* reaction Ru(hfac)2(CO)2(g) + 3/2 CH3OH(g) → Ru(s) + 4 CF3CHO(g) + C2H4(g) + 7/2 CO(g), hfac: hexafluoroacetylacetonate: rev-vdW-DF2 (remark: this method missed its lab check, putting depositions too far uphill) ΔE_elec of reaction 6.33 eV, ΔrG at 200 °C, pi = 1 bar for every gas 0.65 eV, ΔrG at 300 °C, pi = 1 bar for every gas -0.41 eV, ΔrG at 400 °C, pi = 1 bar for every gas -1.46 eV
* reaction Co(CH2CHCH2)(CO)3(g) + 1/2 H2(g) → Co(s) + CH3CHCH2(g) + 3 CO(g): rev-vdW-DF2 (remark: this method missed its lab check, putting depositions too far uphill) ΔE_elec of reaction 2.04 eV, ΔrG at 200 °C, pi = 1 bar for every gas 0.13 eV, ΔrG at 300 °C, pi = 1 bar for every gas -0.25 eV, ΔrG at 400 °C, pi = 1 bar for every gas -0.62 eV
* the reaction 1/2 [RhCl(CO)2]2(g) + 1/12 B2H6(g) → Rh(s) + 1/6 BCl3(g) + 2 CO(g) + 1/2 HCl(g): RPBE//rev-vdW-DF2 (remark: this method missed its lab check, putting depositions too far uphill) ΔE_elec of reaction 1.51 eV, ΔrG at 200 °C, pi = 1 bar for every gas -0.01 eV, ΔrG at 300 °C, pi = 1 bar for every gas -0.29 eV, ΔrG at 400 °C, pi = 1 bar for every gas -0.57 eV
* reaction Ni(tmeda)Cl2(g) + 5/3 Al(CH3)3(g) → NiAl(s) + 2/3 AlCl3(g) + tmeda(g) + 5/2 C2H4(g) + 5/2 H2(g), tmeda: tetramethylethylenediamine: r2SCAN+rVV10//rev-vdW-DF2 (remark: this method missed its lab check, putting depositions too far uphill) ΔE_elec of reaction 0.90 eV, ΔrG at 200 °C, pi = 1 bar for every gas -1.81 eV, ΔrG at 300 °C, pi = 1 bar for every gas -2.27 eV, ΔrG at 400 °C, pi = 1 bar for every gas -2.73 eV
* reaction Hf(CH3)2Cp2(g) + 1/2 Si2Cl6(g) + 11/2 H2(g) → HfSi(s) + 6 C2H4(g) + 3 HCl(g): RPBE//rev-vdW-DF2 (remark: this method missed its lab check, putting depositions too far uphill) ΔE_elec of reaction 2.32 eV, ΔrG at 200 °C, pi = 1 bar for every gas 0.68 eV, ΔrG at 300 °C, pi = 1 bar for every gas 0.24 eV, ΔrG at 400 °C, pi = 1 bar for every gas -0.18 eV
* the reaction WCl5(g) + 5 HI(g) → W(s) + 5/2 I2(g) + 5 HCl(g): r2SCAN+rVV10//rev-vdW-DF2 (remark: this method missed its lab check, putting depositions too far uphill) ΔE_elec of reaction 1.00 eV, ΔrG at 200 °C, pi = 1 bar for every gas 0.30 eV, ΔrG at 300 °C, pi = 1 bar for every gas 0.14 eV, ΔrG at 400 °C, pi = 1 bar for every gas -0.03 eV
* reaction 1/3 [CuCl]3(g) + 1/6 (CH3)3CNH2(g) → Cu(s) + 1/6 CH3CCH(g) + 1/6 HCN(g) + HCl(g): optB88-vdW//rev-vdW-DF2 (remark: this method missed its lab check, putting depositions too far uphill) ΔE_elec of reaction 0.70 eV, ΔrG at 200 °C, pi = 1 bar for every gas 0.06 eV, ΔrG at 300 °C, pi = 1 bar for every gas -0.05 eV, ΔrG at 400 °C, pi = 1 bar for every gas -0.16 eV
* reaction Pt(CH₃)₂(CO)₂(g) + H₂(g) → Pt(s) + 2 CO(g) + 2 CH₄(g): r2SCAN+rVV10//rev-vdW-DF2 (remark: this method missed its lab check, putting depositions too far uphill) ΔE_elec of reaction -0.86 eV, ΔrG at 200 °C, pi = 1 bar for every gas -2.01 eV, ΔrG at 300 °C, pi = 1 bar for every gas -2.25 eV, ΔrG at 400 °C, pi = 1 bar for every gas -2.48 eV
* the reaction Mo(acac)3(g) + 3/4 (CH3)3CNH2(g) → Mo(s) + 3/4 CH3C(CH2)CH3(g) + 3/4 CH3CN(g) + 21/4 C2H4(g) + 3 CO2(g), acac: acetylacetonate: RPBE//rev-vdW-DF2 (remark: this method missed its lab check, putting depositions too far uphill) ΔE_elec of reaction 3.35 eV, ΔrG at 200 °C, pi = 1 bar for every gas -3.21 eV, ΔrG at 300 °C, pi = 1 bar for every gas -4.45 eV, ΔrG at 400 °C, pi = 1 bar for every gas -5.68 eV
* overall reaction TiI₄(g) + 6 SiH₂Cl₂(g) = TiSi₂(s) + 4 SiHCl₃(g) + 2 H₂(g) + 4 HI(g): RPBE//rev-vdW-DF2 (remark: this method missed its lab check, putting depositions too far uphill) ΔE_elec of reaction 2.79 eV, ΔrG at 200 °C, pi = 1 bar for every gas 1.15 eV, ΔrG at 300 °C, pi = 1 bar for every gas 0.86 eV, ΔrG at 400 °C, pi = 1 bar for every gas 0.57 eV
* overall reaction 5 Ti(CH₃)Cl₃(g) + 11 Si₂H₆(g) → Ti₅Si₃(s) + 15 SiH₃Cl(g) + 4 SiH₄(g) + 5 CH₄(g): optB88-vdW//rev-vdW-DF2 (remark: this method missed its lab check, putting depositions too far uphill) ΔE_elec of reaction -3.66 eV, ΔrG at 200 °C, pi = 1 bar for every gas -6.80 eV, ΔrG at 300 °C, pi = 1 bar for every gas -7.50 eV, ΔrG at 400 °C, pi = 1 bar for every gas -8.16 eV
* reaction 2 Co(iPr-amd)2(g) + SiCl4(g) → Co2Si(s) + 4 CH3CH(CH3)NC(CH3)NC(CH3)CH3(g) + 4 HCl(g), iPr-amd: N,N'-diisopropylacetamidinate: r2SCAN+rVV10//rev-vdW-DF2 (remark: this method missed its lab check, putting depositions too far uphill) ΔE_elec of reaction 4.73 eV, ΔrG at 200 °C, pi = 1 bar for every gas -0.03 eV, ΔrG at 300 °C, pi = 1 bar for every gas -0.89 eV, ΔrG at 400 °C, pi = 1 bar for every gas -1.75 eV
* Ni(CH₂CHCH₂)₂ (g) + 17 O₃ (g) = Ni (s) + 6 CO₂ (g) + 17 O₂ (g) + 5 H₂O (g): RPBE//rev-vdW-DF2 (remark: this method missed its lab check, putting depositions too far uphill) ΔE_elec of reaction -60.94 eV, ΔrG at 200 °C, pi = 1 bar for every gas -67.37 eV, ΔrG at 300 °C, pi = 1 bar for every gas -68.78 eV, ΔrG at 400 °C, pi = 1 bar for every gas -70.16 eV
* reaction Ir(hfac)(CO)2(g) + 15/2 H2O2(g) → Ir(s) + 7 CO2(g) + 5 H2O(g) + 6 HF(g), hfac: hexafluoroacetylacetonate: optB88-vdW//rev-vdW-DF2 (remark: this method missed its lab check, putting depositions too far uphill) ΔE_elec of reaction -25.97 eV, ΔrG at 200 °C, pi = 1 bar for every gas -32.55 eV, ΔrG at 300 °C, pi = 1 bar for every gas -33.84 eV, ΔrG at 400 °C, pi = 1 bar for every gas -35.11 eV
* reaction CoCp(CO)2(g) + 2 SiH4(g) → CoSi2(s) + CH3CCH(g) + C2H2(g) + 2 CO(g) + 7/2 H2(g): rev-vdW-DF2 (remark: this method missed its lab check, putting depositions too far uphill) ΔE_elec of reaction 3.30 eV, ΔrG at 200 °C, pi = 1 bar for every gas 0.10 eV, ΔrG at 300 °C, pi = 1 bar for every gas -0.51 eV, ΔrG at 400 °C, pi = 1 bar for every gas -1.12 eV
* the reaction 5/2 Zr(N(CH3)2)4(g) + 2 AlCl3(g) → ZrAl2(s) + 3/2 ZrCl4(g) + 10 CH3NCH2(g) + 5 H2(g): RPBE//rev-vdW-DF2 (remark: this method missed its lab check, putting depositions too far uphill) ΔE_elec of reaction 10.05 eV, ΔrG at 200 °C, pi = 1 bar for every gas 0.50 eV, ΔrG at 300 °C, pi = 1 bar for every gas -1.15 eV, ΔrG at 400 °C, pi = 1 bar for every gas -2.81 eV